First-principles data

| Compound | Functional | Remark | Areal resistance [fΩ m²] | Mean electron reflectance [%] | Landauer–Büttiker conductance per unit area [×10¹⁵ S/m²] |
|---|---|---|---|---|---|
| Σ25 (710)[001] symmetric tilt grain boundary in bcc W | LAK + Landauer transport | the same calculation in r2SCAN missed its lab check | 0.785 | 38.0 | 0.4834 |